| Compound | Space group | Case | Method | Result | observed |
|---|---|---|---|---|---|
| bcc Fe | - | - | PBE | bulk modulus 194 GPa | bulk modulus = 168.3 GPa (bcc) |
| La2MnSb4 | P-4m2 | sheared by +1.8% between the [100] and [001] axes | PBEsol | mean distance to the nearest neighbour 2.916 Å; shortest distance from Sb to its first shell of neighbours 2.568 Å; longest distance from Sb to its first shell of neighbours 3.382 Å | - |